Computed values

compound & symmetry & case & theory & remark & result \\
\hline
O interstitial defect in amorphous Ga2O3 & - & peroxide dumbbell when relaxed at charge 0, O–Ga bonds of 1.95/2.10 Å at one end and 1.93/2.01 Å at the other, εF at CBM, vs. ½O2 & HSE06 hybrid DFT & a learned potential made the glass; not checked against measurements, and a related check on crystals missed; one site in one model & formation energy (charge 0) 0.90 eV; formation energy (charge -2) -2.31 eV \\
HfO2 & Pca21 & Ti on Hf's site, net spin 1 μB at charge -1 and 2 μB at charge -2 & DD-r2SCAN & - & mass-weighted displacement ΔQ between the charge states (-1/-2) 1.47 amu^½ Å; largest displacement of an atom between the charge states (-1/-2) 0.12 Å \\
amorphous SiO2 with 4.1×10¹⁴ OH/cm² & - & reaction O-[C5H13O2Si]* + HfCl4 → O-HfCl3* + [C5H13O2Si]Cl at a full inhibitor layer of trimethoxy(propyl)silane (bound by Si(nPr)(OMe)3 + H* → SiC5H13O2* + CH4O; 2.8 per nm²), less one molecule per cell,, 10 Pa gas pressure, 1.45 nm² cell & transition-state theory on r2SCAN+rVV10 & not checked against measurements; an unconfirmed saddle; one patch of a glass that a learned potential made; the slab has a lower form; with estimated vibrations & log10 of the prefactor of the reaction from the adsorbed state in s⁻¹ (250 °C) 13.1; log10 of the rate constant of the reaction from the adsorbed state in s⁻¹ (250 °C) -7.2 \\
gaseous GeMe3(NHMe) & - & name: trimethyl(methylamino)germane & r2SCAN-D4//ωB97X-D3(BJ) & not checked against measurements & vertical ionization energy 8.01 eV; adiabatic ionization energy 7.43 eV \\
hexagonal La2O3 & P-3m1 & N on O's site, charge 0, spin 1/2, on the O site with 6 La at a mean 2.73 Å, about D3d symmetry, nucleus: O with 4 La at 2.37 to 2.43 Å, 3.14 Å from the atom with the most spin, mean of 6 alike & HSE06 hybrid DFT & - & principal ¹⁷O hyperfine value (smallest in size) 0.40 MHz; principal ¹⁷O hyperfine value (middle in size) 0.51 MHz; principal ¹⁷O hyperfine value (largest in size) -3.17 MHz; core-polarization part of the isotropic ¹⁷O hyperfine coupling 0.71 MHz \\
InGaZnO4 & P2/m, no. 10 & interstitial gallium (Ga_i), Ga and Zn ordered in rows, charge +2, spin 1/2, about Cs symmetry, nucleus: Ga with 4 O at 1.86 to 1.93 Å and 1 In at 2.47 Å, part of the defect, 2.47 Å from the atom with the most spin & HSE06 hybrid DFT & this charge is never the stable one; the isotropic part lacks core polarization & principal ⁶⁹Ga hyperfine value (smallest in size) 976 MHz; principal ⁶⁹Ga hyperfine value (middle in size) 976 MHz; principal ⁶⁹Ga hyperfine value (largest in size) 1101 MHz \\
amorphous TiO2 with 4.1×10¹⁴ OH/cm² & - & reaction C5H7O2* + H2O → Hacac + OH* at a full inhibitor layer of acetylacetone (enol) (bound by Hacac + OH* → C5H7O2* + H2O; 2.0 per nm²), A = 1.46 nm² per cell & r2SCAN+rVV10 & one patch of a glass that a learned potential made & length of the new O-Ti bond in the product 1.83 Å \\
nitrided SiO2 film on the Si(001) substrate & - & Si atom (bonded to 3 O at 1.60 to 1.63 Å and 1 Se at 2.22 Å; bonded to the added Se; 2.2 Å into the amorphous SiO2 from the interface) at an N dangling bond (backed by two Si) with Se in place of the N (charge 0; 2.1 Å into the amorphous SiO2 from the interface) in a stack & HSE06 ΔSCF & atoms' shifts narrowly missed their lab check; one small model of the interface; the frozen core made Si's shifts 12% too large in test molecules; includes this model's interface dipole & core-level Si 2p binding-energy shift (relative to the mean line inside the Si without the defect) 3.36 eV \\
BPSG (Si28B6P4O75 model, Si:B:P = 14:3:2) & - & reaction Si-O + H2O → Si-OH + H-O of one molecule with one Si-O bond, at a typical Si–O–Si linkage of 143°, breaking bond 1.62 Å, target Si bonded to 4 O, leaving O to 2 Si & r2SCAN+rVV10 & this method missed its lab check on reaction energies; the glass is a bond-switching model & reaction energy (from the free gas and the empty glass, negative if favourable) 0.20 eV \\
isolated Si⁰–Y⁰ atom pair & - & lowest-energy electronic solution found & scalar-relativistic r2SCAN & - & highest occupied orbital energy (0.5 Å apart) -4.18 eV; highest occupied orbital energy (0.6 Å apart) -3.60 eV; highest occupied orbital energy (0.7 Å apart) -3.60 eV; highest occupied orbital energy (0.8 Å apart) -4.11 eV; highest occupied orbital energy (0.9 Å apart) -3.16 eV; highest occupied orbital energy (1 Å apart) -3.79 eV \\
bare Ru(0001) slab & - & reaction HfCp(OMe)3 → Hf(C5H5)(OMe)2* + OMe* (HfCp(OMe)3 = (cyclopentadienyl)trimethoxohafnium) at a full inhibitor layer of butanethiol (bound by BuSH → C4H9S* + ½ H2; 5.7 per nm²), 10 Pa gas pressure, 1.57 nm² cell & transition-state theory on rev-vdW-DF2//r2SCAN+rVV10 & not checked against measurements; a structure isn't fully relaxed; from a constrained structure, not a true saddle; the final products' energy is unknown; with estimated vibrations & log10 of the net rate per site in s⁻¹, ignoring competing reactions (150 °C) -82.6; log10 of the net rate per site in s⁻¹, ignoring competing reactions (250 °C) -67.8; log10 of the net rate per site in s⁻¹, ignoring competing reactions (350 °C) -57.8 \\
In-doped wurtzite AlN with In on 33.3% of cation sites & - & (0001) film, +2% biaxial strain, one Al32In16N48 SQS, single-domain & r2SCAN+rVV10 & not checked against measurements & piezoelectric constant e33 1.67 C/m²; piezoelectric constant e31 -0.48 C/m²; piezoelectric constant e15 -0.27 C/m²; piezoelectric constant e31,f of a clamped film -1.06 C/m² \\
amorphous InZnO_x (In/Zn = 1/2) & - & Zn atom (bonded to 4 O; 2.32 Å from the defect) at interstitial H (charge -1; as a hydroxyl; nearest metals Zn at 2.3 Å, Zn at 2.4 Å, Zn at 2.5 Å, In at 2.8 Å and Zn at 3.0 Å) & r2SCAN meta-GGA & such values missed their lab check; a learned potential made the glass; metals trap two of the electrons, and in HSE06 such forms are almost never as stable as charge +1 & quadrupole coupling C_Q of ⁶⁷Zn -20.4 MHz; field-gradient asymmetry η 0.72 \\
the reaction Mo(NH2)F3* → Mo(NH)F3* + H* on Mo/N-terminated β-Mo2N(001) & - & - & RPBE//rev-vdW-DF2 & this method puts whole depositions too far uphill & reaction energy (each species adsorbed separately) -0.05 eV \\
isolated Fe⁰–Ru⁰ atom pair & - & lowest unrestricted SCF solution located & scalar-relativistic ωB97M-V & unlike r2SCAN's & net number of unpaired spins (1.5 Å apart) 0.00; net number of unpaired spins (1.6 Å apart) 2 \\
Zn2SnO4 & P4_122, no. 91 & erbium-for-zinc substitution (Er_Zn), Wyckoff position 4c, coordinated by 4 O at an average distance of 1.99 Å & HSE06 hybrid DFT & a further charge may be stable; this method missed its lab check & highest stable charge 1 e; lowest stable charge 0.00 e \\
H-transfer step from adsorbed CNH2 to the Mo(321) surface, CNH2* → CNH* + H* & - & - & rev-vdW-DF2 & not checked against measurements & reaction energy (each species adsorbed separately) -0.71 eV \\
amorphous GaZnO_x (Ga/Zn = 1/1) & - & O atom (bonded to 4 Zn; 3.02 Å from the defect) at interstitial H (charge +1; as a hydroxyl; nearest metals Zn at 2.4 Å, Zn at 2.4 Å, Zn at 2.5 Å, Ga at 2.6 Å and Ga at 2.7 Å) & HSE06 on r2SCAN geometries & such values missed their lab check; a learned potential made the glass; includes a lasting rearrangement of the glass & quadrupole coupling C_Q of ¹⁷O -0.89 MHz \\
clean IrO2(110) & - & - & RPBE on r2SCAN+rVV10 geometries & the thin slab distorts & work function 5.8 eV \\
NiI2 adsorbed on Ni-terminated δ-Ni2Si(100) (axes b < a < c) & - & - & detailed balance with unit sticking on rev-vdW-DF2 & this method missed its lab check on binding energies; some starts fell apart, so it may be short-lived & log10 of the desorption rate constant in s⁻¹ (200 °C) -32.0; log10 of the desorption rate constant in s⁻¹ (300 °C) -23.4; log10 of the desorption rate constant in s⁻¹ (400 °C) -17.3 \\
near-interfacial H_i defect in an a-ZrO2/a-Al2O3 stack & - & within amorphous ZrO2, 3.3 Å off interface 1, attached to 1 O in charge state q = +1, to 2 Zr in charge state q = -1 & HISS & one site in one model; a metastable level in HSE06; the same calculation in HSE06 missed its lab check & transition level above valence band of amorphous ZrO2 (0/-1) 2.49 eV \\
Al(CH3)3Br adsorbed on the Al-terminated (110) surface of γ-TiAl & - & - & optB88-vdW//rev-vdW-DF2 & the same calculation in rev-vdW-DF2 missed its lab check & formation energy (against Al(s), HBr(g), CH4(g) and H2(g)) -0.48 eV \\
gas-phase reaction InCl2(NHEt) → InCl2(NH2) + C2H4 & - & - & r2SCAN-D4//ωB97M-V & not checked against measurements & activation enthalpy at 298 K (one step) 238.8 kJ/mol \\
an isolated pair of neutral Ga and Tc atoms & - & lowest electronic state found, head-on collision, by centre-of-mass energy & scalar-relativistic PBE0 & not checked against measurements & distance of closest approach (at 1 eV) 1.845 Å; distance of closest approach (at 3 eV) 1.750 Å; distance of closest approach (at 10 eV) 1.573 Å; distance of closest approach (at 30 eV) 1.350 Å; distance of closest approach (at 100 eV) 1.077 Å; distance of closest approach (at 300 eV) 0.837 Å \\